Simulation summary

When Mo2Ta6Hf(001) in #12 (9.4-Å-thick slab) is calculated with HSE06, the density of states within about 0.2 eV of the Fermi level is 0.635 states/eV per atom. When AuZr4As(101) in #124 (6.3-Å-thick slab) is calculated with HSE12s+SOC, the density of states within about 0.2 eV of the Fermi level is 0.891 states/eV per atom. We ran r2SCAN on a (110)-oriented film of RhFe2Zr3 (t_film ≈ 9 Å, surface ∥ parent {110}_cubic, outermost Fe → Ni) and found that its density of states within about 0.2 eV of the Fermi level is 0.605 states/eV per atom, its spin polarisation near the Fermi level is 23.32 % and its largest spin moment on one atom is 1.734 μB. We ran HSE06 on AgPdS4(010) in #13 (7.7-Å-thick slab) and found that its density of states within about 0.2 eV of the Fermi level is 0.408 states/eV per atom. We ran HSE06 on the (100) surface of TiAu4 in I4/m (6.5 Å film) and found that its density of states within about 0.2 eV of the Fermi level is 0.545 states/eV per atom. We ran r2SCAN on Ni2PtMo(100) in #139 (5.6-Å-thick slab) and found that its density of states within about 0.2 eV of the Fermi level is 1.034 states/eV per atom. We ran HSE06 on BiSn2Ag in #63 and found that its density of states within about 0.2 eV of the Fermi level is 0.404 states/eV per atom. When LaSr2F8(001) in #71 (18.2-Å-thick slab) is calculated with PBEsol, the density of states within about 0.2 eV of the Fermi level is 0.587 states/eV per atom. We ran HSE06 on NiCoCaSi2(100) in #119 (3.9-Å-thick slab) (remark: doubtful) and found that its density of states within about 0.2 eV of the Fermi level is 0.443 states/eV per atom. We ran r2SCAN+SOC on La2MgCa(110) in #99 (13.0-Å-thick slab) and found that its density of states within about 0.2 eV of the Fermi level is 1.205 states/eV per atom. When a (110)-oriented film of Al2MnV (thickness ≈ 12 Å, Ga substituted for the outermost Al) is calculated with PBEsol (remark: doubtful), the density of states within about 0.2 eV of the Fermi level is 0.483 states/eV per atom, the spin polarisation near the Fermi level is -42.70 % and the largest spin moment on one atom is 2.076 μB. When PrCoGe in P4/nmm is calculated with BEEF-vdW (remark: doubtful), the density of states within about 0.2 eV of the Fermi level is 1.806 states/eV per atom, the spin polarisation near the Fermi level is 55.49 % and the largest spin moment on one atom is 2.062 μB. When SnCa2Ba(001) in #63 (9.0-Å-thick slab) is calculated with r2SCAN+SOC, the density of states within about 0.2 eV of the Fermi level is 1.136 states/eV per atom. We ran HSE12s on PdPt2Te6 in #162 and found that its density of states within about 0.2 eV of the Fermi level is 0.283 states/eV per atom. We ran HISS on a (100) film of V5Mo2 (about 9 Å thick ({332} on the underlying cubic axes), with Nb for the outermost V) and found that its density of states within about 0.2 eV of the Fermi level is 0.602 states/eV per atom. We ran HSE06 on Al4Ni4CoTi(010) in #8 (6.1-Å-thick slab) and found that its density of states within about 0.2 eV of the Fermi level is 0.420 states/eV per atom. When AlZnHf4N2(11-20) in #187 (8.0-Å-thick slab) is calculated with PBEsol, the density of states within about 0.2 eV of the Fermi level is 0.620 states/eV per atom. We ran r2SCAN+SOC on a sheet of Hf3TiBi4 in Pmmn (1 layer) (remark: doubtful) and found that its density of states within about 0.2 eV of the Fermi level is 0.605 states/eV per atom. We ran PBEsol on CoSmSb2 in #129 (remark: doubtful) and found that its density of states within about 0.2 eV of the Fermi level is 2.611 states/eV per atom and its spin polarisation near the Fermi level is 80.78 %. We ran r2SCAN on RhV2C(11-20) in #160 (4.3-Å-thick slab) and found that its density of states within about 0.2 eV of the Fermi level is 0.962 states/eV per atom. When Re4YSi2(001) in #136 (8.2-Å-thick slab) is calculated with HSE12s, the density of states within about 0.2 eV of the Fermi level is 0.455 states/eV per atom. When a (0001) film of Ag3Cu (about 9 Å thick, with Au for the outermost Ag) is calculated with HSE06 (remark: doubtful: the k-mesh, or the interpolation on it, may be too coarse), the density of states within about 0.2 eV of the Fermi level is 0.287 states/eV per atom. We ran PBEsol on MoW2SiC4(11-20) in #156 (6.2-Å-thick slab) (remark: doubtful: the cell isn't fully relaxed) and found that its density of states within about 0.2 eV of the Fermi level is 0.351 states/eV per atom. When InCuAg3(100) in #62 (10.5-Å-thick slab) is calculated with PBEsol, the density of states within about 0.2 eV of the Fermi level is 0.318 states/eV per atom. When the (001) surface of Nb2Co7 in C2/m (11.7 Å film) is calculated with HSE03 (remark: doubtful: the cells may be in different spin or electronic states, so their differences needn't come from the stated change), the density of states within about 0.2 eV of the Fermi level is 0.474 states/eV per atom and the spin polarisation near the Fermi level is -5.11 %. We ran OFR2 on NiCuMg2Ge2(010) in #72 (18.5-Å-thick slab) and found that its density of states within about 0.2 eV of the Fermi level is 0.504 states/eV per atom. We ran r2SCAN on InCuMg4(010) in #15 (12.4-Å-thick slab) and found that its density of states within about 0.2 eV of the Fermi level is 0.395 states/eV per atom. We ran HISS on MoTa(100) in #12 (11.9-Å-thick slab) (remark: doubtful) and found that its density of states within about 0.2 eV of the Fermi level is 0.460 states/eV per atom. We ran r2SCAN+D3(BJ) on a nanosheet of Mn2NbS6 in #12 (1L) and found that its density of states within about 0.2 eV of the Fermi level is 0.312 states/eV per atom, its spin polarisation near the Fermi level is -68.96 % and its largest spin moment on one atom is 2.876 μB. We ran rev-vdW-DF2 on a (110)-oriented film of SnPd (thickness ≈ 10 Å, Pb substituted for the outermost Sn) and found that its density of states within about 0.2 eV of the Fermi level is 0.359 states/eV per atom. We ran r2SCAN on a (001)-oriented film of BiAu (approximately 12 Å thick) and found that its density of states within about 0.2 eV of the Fermi level is 0.453 states/eV per atom. We ran r2SCAN+rVV10 on the (001) surface of FeAlGe in P4/nmm (16.4 Å film) and found that its density of states within about 0.2 eV of the Fermi level is 0.484 states/eV per atom.